Computed values

Task: estimate the DFT (LDA) result for Sr4PtBO3N (P4/nmm).
Answer: volumetric mass density 6.58 g/cm^3, energy above the convex hull of competing phases 52 meV per atom and electronic density of states at the Fermi level N(E_F) 0.05 per eV per atom

Task: estimate the r2SCAN+rVV10 result for trigonal LuCdAsSe (#156).
Answer: volumetric mass density 7.21 g/cm^3, energy above the convex hull of competing phases 32 meV per atom and E_coh 4.11 eV/atom

As measured, NaSbSe2 (β, NaCl type, high-temperature modification, Fm-3m) has a density of 4.73 g/cm³ (X-ray density).
Q: What does r2SCAN+rVV10 give for rhombohedral NaSbSe2 (#166)?
A: The volumetric mass density is 4.95 g/cm^3 and the E_coh is 3.06 eV/atom.

Q: What does r2SCAN+rVV10 give for trigonal Sc2Ge3Br12 (#157) (spin polarisation off)?
A: The volumetric mass density is 4.14 g/cm^3 and the E_coh is 3.46 eV/atom.